Relaxed structures from a DFT study of Cd on Zr's site in HfZrO4 (P-1)

They can include metastable forms and reference structures, such as a clean host or a free molecule. Learned potentials proposed many of the starting structures, and made any amorphous part.

A periodic cell (CdHf24O96Zr23, charge -1, atomic moments summing to 0.9 μB), relaxed in r2SCAN with forces of up to 0.12 eV/Å left:
144
Lattice="4.2063 -10.4216 -5.2528 -4.2767 -10.3946 5.2606 -6.9153 -0.0147 -10.4522" pbc="T T T"
Zr -3.585 -10.656 -14.169
O -2.579 -9.029 -13.047
O -4.343 -11.302 -12.254
O -4.303 -6.111 -12.258
Cd -0.886 -10.288 -12.022
Hf -3.16 -12.812 -11.558
Hf -3.108 -7.646 -11.548
O -4.886 -13.891 -11.263
O -4.871 -8.676 -11.27
O -6.741 -16.905 -10.557
O -6.73 -11.7 -10.561
O -6.71 -6.499 -10.56
O -6.685 -1.296 -10.582
O -1.637 -11.766 -10.52
O -2.134 -9.07 -10.261
O -3.938 -12.145 -9.653
O -3.913 -6.941 -9.652
O -3.93 -17.367 -9.644
Hf -5.681 -18.43 -9.357
Hf -5.632 -13.232 -9.363
Hf -0.473 -8.051 -9.415
Hf -5.61 -8.032 -9.367
Hf -5.602 -2.848 -9.367
Zr -2.704 -10.625 -8.958
Zr -2.696 -5.451 -8.95
Zr -7.863 -15.851 -8.908
Zr -2.736 -15.851 -8.941
Zr -7.844 -10.637 -8.918
Zr -7.829 -5.441 -8.918
O -4.465 -14.743 -8.659
O 0.69 -9.562 -8.683
O -4.462 -9.55 -8.659
O -4.428 -4.35 -8.657
O -1.119 -11.772 -7.952
O -1.109 -6.576 -7.971
O -6.318 -1.471 -7.992
O -6.262 -16.96 -7.938
O -6.268 -11.774 -7.943
O -6.247 -6.583 -7.942
O -6.77 -14.261 -7.708
O -1.633 -14.255 -7.736
O -6.762 -9.063 -7.711
O -1.603 -9.073 -7.707
O -6.742 -3.907 -7.701
O -3.425 -16.447 -7.005
O -8.567 -11.282 -6.99
O -3.431 -11.287 -7.023
O 1.704 -11.297 -7.046
O -8.559 -6.094 -7.001
O -3.411 -6.088 -7.017
Zr -0.03 -10.197 -6.754
Zr -5.181 -15.393 -6.733
Zr -5.157 -10.189 -6.746
Zr -5.151 -4.996 -6.736
Hf -2.308 -18.012 -6.303
Hf -7.403 -12.806 -6.293
Hf -2.263 -12.795 -6.319
Hf -7.38 -7.598 -6.294
Hf -2.238 -7.606 -6.322
O 1.162 -8.672 -6.054
O -4.004 -18.966 -6.01
O -9.123 -13.879 -6.023
O -3.986 -13.865 -6.03
O -9.115 -8.656 -6.024
O -3.96 -8.673 -6.031
O -3.959 -3.456 -6.04
O -5.851 -16.872 -5.322
O -0.698 -16.894 -5.34
O -5.828 -11.687 -5.331
O -0.693 -11.693 -5.341
O -5.809 -6.495 -5.331
O -0.673 -6.495 -5.348
O -6.306 -14.329 -5.092
O -1.174 -14.335 -5.118
O -6.277 -9.127 -5.113
O -1.151 -9.136 -5.106
O -6.275 -3.948 -5.098
O -1.13 -3.947 -5.114
O -3.012 -17.342 -4.382
O -8.144 -12.178 -4.387
O 2.11 -12.157 -4.445
O -3.012 -12.15 -4.415
O -2.991 -6.956 -4.413
O 2.138 -6.96 -4.436
O -2.977 -1.765 -4.414
Hf -4.727 -13.234 -4.131
Hf 0.4 -13.226 -4.149
Hf -4.718 -8.018 -4.128
Hf 0.419 -8.031 -4.144
Hf -4.721 -2.806 -4.128
Zr -1.826 -15.837 -3.708
Zr -6.942 -10.634 -3.723
Zr -1.819 -10.633 -3.702
Zr -1.807 -5.438 -3.7
O -8.687 -9.555 -3.592
O -3.562 -14.737 -3.42
O 1.56 -14.748 -3.442
O 1.567 -9.556 -3.45
O -3.549 -9.535 -3.423
O -3.536 -4.341 -3.432
O -0.25 -16.977 -2.724
O -5.32 -11.769 -2.726
O -0.242 -11.772 -2.728
O -0.219 -6.571 -2.729
O -5.347 -6.55 -2.723
O -0.767 -19.464 -2.507
O -5.868 -14.26 -2.474
O -0.739 -14.256 -2.491
O -0.729 -9.055 -2.492
O -5.852 -9.037 -2.495
O -0.702 -3.854 -2.497
O -2.547 -16.477 -1.773
O -7.481 -11.261 -1.799
O -2.543 -11.279 -1.778
O -2.524 -6.08 -1.782
Zr -4.282 -15.402 -1.505
Zr 0.841 -15.389 -1.516
Zr -4.288 -10.185 -1.506
Zr 0.862 -10.187 -1.52
Zr -4.263 -4.982 -1.509
Zr 0.887 -5 -1.522
Hf -1.393 -18.006 -1.082
Hf -1.377 -12.796 -1.077
Hf -1.36 -7.598 -1.078
Hf -1.341 -2.39 -1.082
Hf -6.485 -12.839 -1.034
O -3.098 -13.868 -0.789
O -3.081 -8.668 -0.796
O -3.062 -3.464 -0.8
O -4.927 -11.694 -0.086
O -0.313 -19.541 0.092
O -0.292 -14.336 0.124
O -5.397 -9.131 0.132
O -0.273 -9.128 0.122
O -0.252 -3.931 0.118
O -2.123 -12.151 0.833
O -2.109 -6.95 0.825
Hf -3.84 -13.221 1.117
Hf -3.835 -8.014 1.102
Zr -6.071 -10.626 1.542
O -2.679 -14.74 1.815
O -2.666 -9.532 1.811
O -4.479 -11.758 2.523
Zr -3.393 -10.18 3.731

A periodic cell (CdHf24O96Zr23, charge +1, atomic moments summing to 0.9 μB), relaxed in r2SCAN with forces of up to 0.41 eV/Å left:
144
Lattice="4.2063 -10.4216 -5.2528 -4.2767 -10.3946 5.2606 -6.9153 -0.0147 -10.4522" pbc="T T T"
Zr -3.617 -10.658 -14.178
O -2.51 -9.029 -13.103
O -4.349 -11.318 -12.268
O -4.314 -6.121 -12.261
Cd -1.001 -10.421 -11.928
Hf -3.099 -7.643 -11.577
Hf -3.196 -12.84 -11.548
O -4.815 -8.712 -11.254
O -4.89 -13.94 -11.245
O -6.762 -16.92 -10.575
O -6.733 -11.711 -10.561
O -6.693 -6.498 -10.555
O -6.694 -1.288 -10.582
O -1.698 -11.844 -10.454
O -1.967 -9.08 -10.303
O -4.009 -17.282 -9.692
O -3.996 -12.128 -9.661
O -3.875 -6.95 -9.666
Hf -5.786 -18.355 -9.395
Hf -5.652 -13.239 -9.357
Hf -5.59 -8.033 -9.361
Hf -5.614 -2.831 -9.362
Hf -0.571 -7.979 -9.26
Zr -2.741 -15.835 -8.955
Zr -7.906 -15.824 -8.911
Zr -2.719 -10.668 -8.94
Zr -7.843 -10.647 -8.921
Zr -7.819 -5.456 -8.916
Zr -2.729 -5.418 -8.946
O 0.643 -9.547 -8.763
O -4.457 -14.73 -8.637
O -4.426 -9.53 -8.639
O -4.422 -4.312 -8.643
O -6.332 -1.467 -7.989
O -6.293 -16.918 -7.945
O -6.275 -11.765 -7.934
O -1.12 -11.774 -7.939
O -6.243 -6.588 -7.938
O -1.14 -6.561 -7.934
O -1.625 -14.267 -7.741
O -6.779 -14.245 -7.705
O -6.748 -9.074 -7.692
O -1.625 -9.059 -7.688
O -6.752 -3.919 -7.695
O -4.071 -18.858 -7.056
O 1.692 -11.283 -7.068
O -3.414 -16.484 -7.029
O -8.604 -11.334 -7.041
O -3.439 -11.317 -7.032
O -8.611 -6.196 -7.032
O -3.429 -6.09 -7.02
Zr -0.042 -10.216 -6.761
Zr -5.197 -15.385 -6.737
Zr -5.158 -10.2 -6.742
Zr -5.163 -5.004 -6.725
Hf -7.412 -12.784 -6.291
Hf -2.251 -12.814 -6.317
Hf -7.387 -7.632 -6.274
Hf -2.257 -7.595 -6.285
O 1.143 -8.684 -6.071
O -9.099 -13.885 -5.977
O -3.971 -13.902 -6.031
O -3.959 -8.688 -6.019
O -3.972 -3.457 -6.037
O -9.019 -8.845 -5.785
O -0.69 -16.89 -5.36
O -5.814 -16.899 -5.322
O -5.81 -11.721 -5.322
O -0.684 -11.702 -5.346
O -5.836 -6.533 -5.321
O -0.674 -6.481 -5.342
O -1.172 -14.359 -5.124
O -6.315 -14.334 -5.095
O -6.266 -9.161 -5.077
O -1.149 -9.141 -5.104
O -6.28 -3.98 -5.102
O -1.132 -3.927 -5.109
O -3.094 -17.481 -4.585
O 2.096 -12.15 -4.459
O 2.116 -6.936 -4.472
O -2.993 -12.18 -4.42
O -8.203 -12.012 -4.395
O -2.988 -6.947 -4.409
O -2.995 -1.75 -4.426
Hf -4.705 -13.258 -4.143
Hf 0.398 -13.244 -4.146
Hf -4.681 -8.043 -4.136
Hf 0.409 -8.03 -4.144
Hf -4.719 -2.817 -4.13
Zr -1.87 -15.88 -3.744
Zr -6.816 -10.69 -3.664
Zr -1.793 -10.651 -3.711
Zr -1.785 -5.423 -3.7
O -3.585 -14.799 -3.45
O 1.576 -14.743 -3.426
O -3.507 -9.553 -3.432
O 1.574 -9.534 -3.441
O -3.52 -4.339 -3.429
O -8.299 -8.948 -3.102
O -0.284 -16.985 -2.752
O -5.287 -11.781 -2.745
O -0.221 -11.798 -2.726
O -5.324 -6.553 -2.724
O -0.207 -6.567 -2.724
O -0.765 -19.472 -2.526
O -5.864 -14.252 -2.472
O -0.767 -14.299 -2.515
O -5.744 -9.051 -2.486
O -0.719 -9.062 -2.486
O -0.704 -3.848 -2.489
O -2.615 -16.544 -1.863
O -2.518 -11.304 -1.797
O -7.529 -11.228 -1.803
O -2.517 -6.089 -1.79
Zr -4.296 -15.375 -1.485
Zr 0.829 -15.405 -1.543
Zr -4.22 -10.208 -1.495
Zr 0.867 -10.19 -1.512
Zr -4.218 -4.951 -1.521
Zr 0.884 -4.983 -1.506
Hf -1.434 -18.023 -1.112
Hf -6.523 -12.794 -1.053
Hf -1.364 -12.814 -1.086
Hf -6.325 -7.554 -1.14
Hf -1.34 -7.592 -1.078
Hf -1.34 -2.373 -1.091
O -3.086 -13.89 -0.793
O -3.054 -8.69 -0.772
O -3.054 -3.454 -0.799
O -4.94 -11.679 -0.095
O -0.342 -19.53 0.064
O -0.303 -14.347 0.114
O -5.408 -9.107 0.108
O -0.243 -9.124 0.129
O -0.249 -3.923 0.124
O -2.148 -12.118 0.796
O -2.118 -6.927 0.797
Hf -3.855 -13.2 1.112
Hf -3.81 -8.021 1.112
Zr -6.088 -10.612 1.526
O -2.682 -14.705 1.838
O -2.617 -9.464 1.88
O -4.489 -11.745 2.514
Zr -3.391 -10.186 3.738

A periodic cell (CdHf12O48Zr11, charge +1, net moment 1 μB), relaxed in HSE06 with forces of up to 0.22 eV/Å left:
72
Lattice="-6.0065 5.1987 -5.2178 -6.0416 -5.2094 -5.2139 -3.3502 0.0228 10.493" pbc="T T T"
O -8.429 -0.822 -7.067
O -9.167 1.953 -7.074
Cd -10.382 -0.042 -6.65
Hf -7.425 -2.401 -6.317
O -6.324 -3.938 -5.155
O -11.039 -1.434 -5.162
O -6.264 1.282 -5.098
O -11.277 1.315 -5.015
O -8.162 3.335 -4.562
O -8.125 -1.757 -4.402
Hf -4.875 -2.735 -4.157
Hf -9.86 -2.835 -4.085
Hf -9.908 2.444 -3.956
Zr -6.974 -0.207 -3.669
Zr -12.043 -0.25 -3.642
O -8.682 0.874 -3.433
O -5.459 3.746 -2.762
O -5.361 -1.322 -2.695
O -5.87 -3.864 -2.626
O -10.476 -1.347 -2.646
O -5.825 1.288 -2.464
O -10.945 1.34 -2.372
O -7.723 4.227 -1.867
O -12.825 -0.94 -1.804
O -7.678 -0.927 -1.804
O -2.472 -0.856 -1.799
Zr -9.368 0.187 -1.466
Zr -4.246 0.204 -1.483
Zr -14.481 0.263 -1.462
Hf -6.418 -2.433 -1.091
Hf -6.493 2.782 -1.063
O -3.096 1.759 -0.798
O -8.119 -3.568 -0.744
O -8.18 1.678 -0.744
O -10.014 -1.293 -0.056
O -4.851 -1.318 -0.091
O -5.38 1.202 0.146
O -10.482 1.253 0.219
O -7.206 -1.704 0.766
O -7.313 3.584 0.773
O -12.393 -1.594 0.862
Hf -8.891 -2.836 1.114
Hf -8.906 2.396 1.13
Zr -6.052 -0.229 1.546
Zr -0.944 -0.249 1.514
Zr -11.014 -0.274 1.596
O -2.656 0.81 1.804
O -7.692 0.922 1.885
O -7.665 -4.217 1.951
O -12.521 1.478 2.205
O -9.507 -1.337 2.512
O -9.54 3.896 2.538
O -4.498 -1.338 2.574
O -10.044 -3.828 2.758
O -9.957 1.371 2.8
O -4.925 1.353 2.786
O -6.819 -0.967 3.435
Zr -3.351 0.214 3.738
Zr -8.435 0.236 3.772
Hf -10.532 2.899 4.14
Hf -5.566 2.834 4.192
Hf -5.614 -2.397 4.256
O -7.253 1.708 4.524
O -7.225 -3.633 4.722
O -9.173 -1.259 5.169
O -4.059 -1.28 5.161
O -9.11 3.976 5.152
O -4.443 1.288 5.378
O -6.42 -1.628 6.057
Hf -8.032 2.385 6.395
Zr -5.15 -0.184 6.79
O -6.822 0.946 7.133

A periodic cell (CdHf12O48Zr11), relaxed in HSE06 with forces of up to 0.35 eV/Å left:
72
Lattice="-6.0065 5.1987 -5.2178 -6.0416 -5.2094 -5.2139 -3.3502 0.0228 10.493" pbc="T T T"
O -8.404 -0.886 -7.049
O -9.145 1.869 -7.03
Cd -10.335 0 -6.637
Hf -7.384 -2.41 -6.286
O -11.03 -1.414 -5.168
O -6.279 -3.956 -5.118
O -6.28 1.262 -5.115
O -11.328 1.33 -4.981
O -8.178 3.324 -4.566
O -8.112 -1.764 -4.376
Hf -9.854 -2.825 -4.087
Hf -4.778 -2.781 -4.083
Hf -9.912 2.433 -3.966
Zr -6.956 -0.218 -3.675
Zr -12.05 -0.241 -3.644
O -8.686 0.863 -3.441
O -5.456 3.76 -2.773
O -5.343 -1.317 -2.688
O -5.91 -3.85 -2.598
O -10.481 -1.344 -2.643
O -5.835 1.3 -2.473
O -10.947 1.342 -2.369
O -7.721 4.236 -1.868
O -12.833 -0.943 -1.803
O -7.667 -0.919 -1.795
O -2.451 -0.757 -1.779
Zr -9.363 0.192 -1.466
Zr -4.235 0.226 -1.487
Zr -14.493 0.244 -1.445
Hf -6.413 -2.434 -1.089
Hf -6.481 2.802 -1.07
O -8.168 1.685 -0.755
O -3.083 1.767 -0.778
O -8.137 -3.545 -0.748
O -10.025 -1.283 -0.056
O -4.853 -1.306 -0.088
O -5.376 1.219 0.143
O -10.466 1.263 0.199
O -7.209 -1.697 0.776
O -12.416 -1.594 0.844
O -7.305 3.582 0.772
Hf -8.894 -2.818 1.127
Hf -8.908 2.391 1.124
Zr -0.937 -0.256 1.499
Zr -6.047 -0.223 1.545
Zr -11.069 -0.255 1.62
O -2.663 0.8 1.796
O -7.688 -4.236 1.942
O -7.678 0.93 1.879
O -12.547 1.307 2.118
O -9.495 -1.324 2.512
O -9.573 3.88 2.524
O -4.492 -1.345 2.569
O -10.034 -3.821 2.778
O -9.949 1.358 2.779
O -4.919 1.354 2.789
O -6.808 -0.956 3.428
Zr -3.342 0.223 3.74
Zr -8.45 0.222 3.771
Hf -10.649 2.866 4.082
Hf -5.569 2.837 4.198
Hf -5.609 -2.384 4.261
O -7.252 1.7 4.514
O -7.223 -3.615 4.69
O -4.043 -1.261 5.148
O -9.149 3.951 5.131
O -9.146 -1.275 5.188
O -4.45 1.303 5.392
O -6.404 -1.589 6.054
Hf -8.064 2.394 6.367
Zr -5.157 -0.161 6.789
O -6.837 0.973 7.124

A periodic cell (CdHf12O48Zr11, charge -2), relaxed in HSE06 with forces of up to 0.16 eV/Å left:
72
Lattice="-6.0065 5.1987 -5.2178 -6.0416 -5.2094 -5.2139 -3.3502 0.0228 10.493" pbc="T T T"
O -8.38 -0.91 -7.051
Cd -10.244 0.149 -6.706
Hf -7.35 -2.401 -6.305
Hf -7.373 2.812 -6.28
O -9.067 1.847 -5.975
O -10.989 -1.352 -5.209
O -6.259 -3.97 -5.13
O -6.257 1.248 -5.089
O -11.481 1.343 -4.966
O -8.098 -1.762 -4.383
O -8.074 3.484 -4.367
Hf -9.85 -2.807 -4.11
Hf -9.803 2.369 -4.131
Zr -12.043 -0.215 -3.675
Zr -6.914 -0.248 -3.674
O -8.629 0.854 -3.382
O -5.423 3.752 -2.752
O -10.464 -1.346 -2.662
O -5.306 -1.345 -2.707
O -5.946 -3.798 -2.567
O -5.82 1.297 -2.46
O -10.928 1.328 -2.424
O -12.784 -0.862 -1.753
O -7.638 -0.891 -1.775
O -2.496 -0.834 -1.796
O -7.646 4.347 -1.751
Zr -14.51 0.226 -1.475
Zr -9.356 0.215 -1.471
Zr -4.242 0.216 -1.497
Hf -6.433 -2.433 -1.071
Hf -6.449 2.831 -1.055
O -8.216 -3.454 -0.786
O -8.171 1.729 -0.768
O -3.062 1.746 -0.798
O -10.047 -1.263 -0.067
O -4.897 -1.257 -0.093
O -5.371 1.249 0.141
O -10.478 1.284 0.156
O -7.226 -1.709 0.829
O -7.245 3.495 0.844
O -12.357 -1.753 0.855
Hf -8.932 -2.804 1.122
Hf -8.934 2.396 1.13
Zr -6.033 -0.226 1.542
Zr -0.869 -0.206 1.549
Zr -11.189 -0.214 1.582
O -12.843 0.9 1.697
O -7.783 -4.337 1.834
O -2.648 0.847 1.811
O -7.741 0.89 1.84
O -9.482 -1.341 2.524
O -4.465 -1.349 2.522
O -9.575 3.882 2.523
O -10.082 -3.84 2.76
O -10.039 1.372 2.782
O -4.936 1.363 2.755
O -6.745 -0.844 3.461
Zr -8.49 0.22 3.741
Zr -3.346 0.233 3.719
Hf -5.582 -2.381 4.171
Hf -5.573 2.827 4.177
O -7.336 -3.415 4.4
O -7.299 1.741 4.446
O -4.013 -1.253 5.132
O -9.11 3.947 5.146
O -9.137 -1.258 5.171
O -4.48 1.282 5.368
O -6.325 -1.705 6.063
Hf -8.054 -2.83 6.368
Hf -8.055 2.393 6.36
Zr -5.145 -0.203 6.779
O -6.862 0.89 7.075

A periodic cell (CdHf12O48Zr11, charge -1, net moment 1 μB), relaxed in HSE06 with forces of up to 0.23 eV/Å left:
72
Lattice="-6.0065 5.1987 -5.2178 -6.0416 -5.2094 -5.2139 -3.3502 0.0228 10.493" pbc="T T T"
O -8.409 -0.893 -7.113
Cd -10.253 0.131 -6.706
Hf -7.378 -2.402 -6.318
Hf -7.379 2.806 -6.289
O -9.08 1.838 -6.005
O -10.989 -1.344 -5.209
O -6.283 -3.945 -5.134
O -6.249 1.256 -5.091
O -11.479 1.346 -4.958
O -8.11 -1.731 -4.415
O -8.079 3.487 -4.388
Hf -9.85 -2.802 -4.103
Hf -4.79 -2.757 -4.134
Hf -9.814 2.376 -4.132
Zr -12.036 -0.216 -3.656
Zr -6.936 -0.218 -3.673
O -8.633 0.874 -3.381
O -5.41 3.767 -2.754
O -10.464 -1.345 -2.661
O -5.33 -1.31 -2.705
O -5.859 -3.795 -2.57
O -5.823 1.312 -2.46
O -10.927 1.335 -2.411
O -12.798 -0.893 -1.754
O -7.652 -0.902 -1.789
O -2.499 -0.83 -1.789
O -7.646 4.337 -1.774
Zr -14.522 0.198 -1.464
Zr -9.352 0.22 -1.476
Zr -4.244 0.229 -1.495
Hf -6.431 -2.422 -1.062
Hf -6.449 2.836 -1.054
O -8.181 -3.488 -0.766
O -8.167 1.725 -0.754
O -3.071 1.761 -0.799
O -10.016 -1.285 -0.075
O -4.899 -1.254 -0.095
O -10.472 1.264 0.175
O -5.369 1.254 0.15
O -12.332 -1.747 0.846
O -7.231 -1.695 0.811
O -7.254 3.522 0.835
Hf -8.911 -2.833 1.122
Hf -8.92 2.397 1.14
Zr -6.025 -0.23 1.549
Zr -0.877 -0.215 1.54
Zr -11.064 -0.286 1.555
O -12.887 0.858 1.578
O -2.62 0.876 1.822
O -7.746 -4.298 1.901
O -7.725 0.898 1.861
O -9.484 -1.357 2.521
O -4.459 -1.344 2.523
O -9.573 3.878 2.533
O -10.076 -3.847 2.769
O -10.047 1.354 2.779
O -4.929 1.353 2.76
O -6.772 -0.906 3.46
Zr -8.476 0.236 3.742
Zr -3.341 0.229 3.715
Hf -5.558 -2.381 4.188
Hf -5.565 2.819 4.169
O -7.281 1.722 4.462
O -7.265 -3.521 4.55
O -4.021 -1.269 5.136
O -9.147 -1.257 5.158
O -9.113 3.947 5.152
O -4.46 1.27 5.37
O -6.341 -1.708 6.086
Hf -8.044 2.399 6.368
Zr -5.149 -0.203 6.79
O -6.856 0.901 7.084

A periodic cell (CdHf12O48Zr11, charge +2), relaxed in HSE06:
72
Lattice="-6.0065 5.1987 -5.2178 -6.0416 -5.2094 -5.2139 -3.3502 0.0228 10.493" pbc="T T T"
O -8.432 -0.755 -7.076
O -9.142 2.162 -7.104
Cd -10.369 -0.009 -6.649
Hf -7.459 -2.392 -6.337
O -6.363 -3.943 -5.18
O -11.038 -1.434 -5.172
O -6.254 1.284 -5.091
O -11.26 1.318 -5.026
O -8.153 3.337 -4.578
O -8.138 -1.758 -4.426
Hf -4.956 -2.745 -4.188
Hf -9.866 -2.839 -4.092
Hf -9.899 2.448 -3.962
Zr -6.99 -0.209 -3.674
Zr -12.036 -0.255 -3.647
O -8.681 0.879 -3.433
O -5.454 3.741 -2.752
O -10.474 -1.355 -2.652
O -5.384 -1.336 -2.701
O -5.844 -3.879 -2.634
O -5.824 1.278 -2.462
O -10.946 1.334 -2.376
O -7.737 4.212 -1.876
O -2.514 -0.957 -1.828
O -12.814 -0.939 -1.801
O -7.683 -0.939 -1.81
Zr -9.36 0.178 -1.469
Zr -4.293 0.197 -1.487
Zr -14.47 0.258 -1.464
Hf -6.425 -2.437 -1.082
Hf -6.494 2.789 -1.063
O -3.106 1.734 -0.827
O -8.111 -3.58 -0.741
O -8.181 1.672 -0.735
O -10.004 -1.302 -0.058
O -4.855 -1.314 -0.088
O -5.389 1.198 0.146
O -10.486 1.246 0.217
O -7.202 -1.708 0.778
O -7.317 3.587 0.774
O -12.372 -1.612 0.88
Hf -8.882 -2.844 1.11
Hf -8.899 2.391 1.129
Zr -0.948 -0.263 1.522
Zr -10.992 -0.279 1.581
Zr -6.049 -0.227 1.554
O -2.653 0.814 1.809
O -7.697 0.905 1.894
O -7.658 -4.213 1.965
O -12.485 1.781 2.193
O -9.521 -1.358 2.516
O -4.503 -1.349 2.58
O -9.532 3.898 2.556
O -10.068 -3.855 2.747
O -4.929 1.343 2.783
O -9.962 1.364 2.802
O -6.809 -0.975 3.496
Zr -3.353 0.211 3.735
Zr -8.429 0.23 3.779
Hf -5.6 -2.439 4.245
Hf -5.563 2.826 4.186
Hf -10.464 2.875 4.176
O -7.261 1.72 4.521
O -7.229 -3.648 4.758
O -9.199 -1.254 5.156
O -4.084 -1.289 5.174
O -9.077 3.982 5.174
O -4.438 1.278 5.374
O -6.422 -1.699 6.126
Hf -8.008 2.383 6.41
Zr -5.115 -0.172 6.793
O -6.822 0.892 7.116

A periodic cell (CdHf12O48Zr11, charge +2), relaxed in HSE06 with forces of up to 0.37 eV/Å left:
72
Lattice="-6.0065 5.1987 -5.2178 -6.0416 -5.2094 -5.2139 -3.3502 0.0228 10.493" pbc="T T T"
O -8.432 -0.756 -7.069
O -9.164 2.062 -7.095
Cd -10.38 -0.02 -6.663
Hf -7.456 -2.374 -6.328
O -6.379 -3.963 -5.177
O -11.039 -1.434 -5.174
O -6.261 1.279 -5.105
O -11.272 1.314 -5.023
O -8.161 3.321 -4.583
O -8.124 -1.766 -4.412
Hf -4.999 -2.799 -4.16
Hf -9.862 -2.834 -4.094
Hf -9.9 2.437 -3.97
Zr -12.04 -0.256 -3.654
Zr -6.973 -0.207 -3.668
O -8.677 0.871 -3.436
O -5.468 3.729 -2.76
O -10.474 -1.358 -2.652
O -5.378 -1.36 -2.693
O -5.885 -3.902 -2.623
O -5.808 1.265 -2.468
O -10.945 1.326 -2.386
O -7.748 4.2 -1.873
O -12.806 -0.93 -1.798
O -7.676 -0.938 -1.802
O -2.454 -0.862 -1.818
Zr -9.35 0.172 -1.475
Zr -4.246 0.182 -1.495
Zr -14.455 0.252 -1.453
Hf -6.418 -2.438 -1.076
Hf -6.484 2.774 -1.067
O -3.115 1.768 -0.84
O -8.11 -3.572 -0.737
O -8.18 1.67 -0.737
O -10.006 -1.281 -0.054
O -4.844 -1.315 -0.088
O -5.378 1.193 0.148
O -10.491 1.265 0.206
O -7.185 -1.7 0.79
O -7.316 3.586 0.768
O -12.382 -1.604 0.879
Hf -8.867 -2.813 1.113
Hf -8.893 2.39 1.128
Zr -0.971 -0.292 1.515
Zr -11.014 -0.26 1.586
Zr -6.034 -0.212 1.56
O -2.67 0.798 1.805
O -7.691 0.901 1.897
O -7.659 -4.21 1.965
O -12.505 1.71 2.158
O -9.522 -1.335 2.519
O -9.509 3.904 2.548
O -4.504 -1.361 2.58
O -10.043 -3.828 2.753
O -4.926 1.34 2.793
O -9.962 1.375 2.788
O -6.803 -0.972 3.541
Zr -3.349 0.213 3.746
Zr -8.442 0.237 3.782
Hf -10.506 2.889 4.14
Hf -5.582 -2.457 4.209
Hf -5.561 2.831 4.192
O -7.261 1.727 4.509
O -7.229 -3.64 4.768
O -9.186 -1.264 5.171
O -4.118 -1.278 5.191
O -9.093 3.971 5.165
O -4.424 1.309 5.384
O -6.48 -1.655 6.116
Hf -8.022 2.381 6.393
Zr -5.055 -0.092 6.836
O -6.819 0.884 7.077

A periodic cell (CdHf12O48Zr11, charge +2), relaxed in DD-RSH-CAM with forces of up to 0.18 eV/Å left:
72
Lattice="-6.0065 5.1987 -5.2178 -6.0416 -5.2094 -5.2139 -3.3502 0.0228 10.493" pbc="T T T"
O -8.444 -0.775 -7.104
O -9.138 2.172 -7.12
Cd -10.377 -0.028 -6.648
Hf -7.463 -2.397 -6.336
O -6.355 -3.933 -5.179
O -11.054 -1.443 -5.172
O -6.245 1.289 -5.084
O -11.245 1.315 -5.021
O -8.159 3.345 -4.586
O -8.148 -1.738 -4.442
Hf -4.955 -2.73 -4.196
Hf -9.864 -2.838 -4.091
Hf -9.899 2.452 -3.954
Zr -6.995 -0.206 -3.669
Zr -12.043 -0.259 -3.646
O -8.671 0.893 -3.415
O -5.468 3.735 -2.758
O -10.485 -1.348 -2.656
O -5.395 -1.333 -2.706
O -5.825 -3.879 -2.638
O -5.812 1.272 -2.452
O -10.934 1.341 -2.368
O -7.741 4.207 -1.885
O -2.518 -0.963 -1.837
O -12.819 -0.944 -1.81
O -7.692 -0.948 -1.824
Zr -9.361 0.177 -1.47
Zr -4.287 0.195 -1.483
Zr -14.467 0.258 -1.463
Hf -6.428 -2.436 -1.081
Hf -6.505 2.783 -1.062
O -3.1 1.723 -0.808
O -8.101 -3.591 -0.729
O -8.178 1.659 -0.72
O -10.009 -1.309 -0.065
O -4.865 -1.319 -0.093
O -10.481 1.24 0.223
O -5.378 1.193 0.153
O -7.206 -1.702 0.765
O -7.324 3.588 0.768
O -12.37 -1.614 0.863
Hf -8.874 -2.851 1.11
Hf -8.903 2.391 1.131
Zr -0.947 -0.257 1.525
Zr -10.982 -0.296 1.574
Zr -6.056 -0.227 1.554
O -2.638 0.83 1.828
O -7.694 0.911 1.906
O -7.653 -4.213 1.973
O -12.484 1.8 2.202
O -9.524 -1.361 2.508
O -4.513 -1.34 2.574
O -9.542 3.898 2.555
O -10.056 -3.86 2.749
O -4.915 1.344 2.786
O -9.96 1.36 2.811
O -6.815 -0.976 3.48
Zr -3.349 0.211 3.735
Zr -8.425 0.232 3.779
Hf -5.606 -2.432 4.249
Hf -5.566 2.822 4.183
Hf -10.461 2.883 4.181
O -7.257 1.71 4.532
O -7.234 -3.64 4.755
O -4.091 -1.291 5.172
O -9.21 -1.25 5.151
O -9.085 3.988 5.172
O -4.426 1.273 5.378
O -6.424 -1.688 6.114
Hf -8.002 2.381 6.412
Zr -5.12 -0.175 6.796
O -6.814 0.9 7.134
